Mo (bcc) sigma-5 (310)[001] symmetric tilt boundary containing Bi, one solute atom per 0.78 nm² by DFT-r2SCAN (remark: not checked against measurements) → ΔE_seg,FS from substitutional bulk Mo, minimum-energy site on either fracture surface, negative if bound -4.73 eV